We ran BEEF-vdW on rescaled rev-vdW-DF2 geometries on Co/Si-terminated CoSi(100) with one Si atom in the outermost plane replaced by H (H sits at the side of the vacancy, whose formation is included) (remark: the same calculation in rev-vdW-DF2 missed its lab check on pure metals; run without spin, though it may be magnetic) and found that its segregation energy (from the like site 4.4 Å deep, negative if this site is favored) is -0.57 eV.
When gaseous SiOFBr⁻ (doublet, anion of: bromofluorooxosilicon) is calculated with ωB97X-D3(BJ), the harmonic wavenumber (mode 1 of 6 in ascending order) is 181 cm-1, the harmonic wavenumber (mode 2 of 6 in ascending order) is 201 cm-1, the harmonic wavenumber (mode 3 of 6 in ascending order) is 350 cm-1, the harmonic wavenumber (mode 4 of 6 in ascending order) is 377 cm-1, the harmonic wavenumber (mode 5 of 6 in ascending order) is 751 cm-1 and the harmonic wavenumber (mode 6 of 6 in ascending order) is 1148 cm-1.
We ran CCSD(T)//ωB97X-D3(BJ) on the gas-phase dissociative electron attachment e⁻ + SeCl(NHMe) → Se(NHMe)⁻ + Cl (remark: not checked against measurements) and found that its thermochemical threshold energy at 0 K is 1.13 eV.
We ran rev-vdW-DF2 on r2SCAN+rVV10 geometries on the reaction Si-H + CH3OH → Si-OCH3 + H2 of one molecule with one Si-H bond in a-SiCN:H with 39 at.% H (modeled as Si36N22C28H54) (mean over 3 typical bonds) (remark: the same calculation in r2SCAN+rVV10 missed its lab check on reaction energies; the glass is a bond-switching model) and found that its reaction energy (from the free gas and the empty glass, with the by-product removed to the gas, negative if favourable) is -0.97 eV.
We ran r2SCAN+rVV10 on an epitaxial Ni film lattice-matched in plane to fcc Co(100) (remark: this method missed its lab check on wetting) and found that its energy per atom to add monolayer 1 from the unstrained bulk metal (negative if it wets) is 0.04 eV, its energy per atom to add monolayer 2 from the unstrained bulk metal is 0.06 eV, its energy per atom to add monolayer 3 from the unstrained bulk metal is -0.03 eV, its change in surface energy from the first monolayer, against the bulk metal is 0.09 J/m², its binding energy per atom of the first monolayer against free atoms (positive if bound) is 4.81 eV and its energy per atom to bury the first monolayer under the substrate's top layer is 0.04 eV.
We ran DFT (PBEsol) on Lu-doped wurtzite GaN with Lu on 16.7% of cation sites ((0001) film at +2% biaxial strain, one quasi-random Ga40Lu8N48 cell) (remark: not checked against measurements) and found that its longitudinal sound speed along c at open circuit is 6.31 km/s.
We ran r2SCAN + spin-orbit coupling on pyrite-type NiAs2 (r2SCAN structure) and found that its ballistic conductance per area (across the (001) plane) is 0.205 ×10¹⁵ S/m², its ballistic conductance per area (across the (110) plane) is 0.203 ×10¹⁵ S/m² and its ballistic conductance per area (across the (111) plane) is 0.203 ×10¹⁵ S/m².
When Al(CH3)_ads on molybdenum (110) is calculated with rev-vdW-DF2, the shortest bond from adsorbate Al to surface Mo is 2.65 Å, the Al-C bond length within the adsorbate is 1.96 Å and the C-H bond length within the adsorbate is 1.10 Å.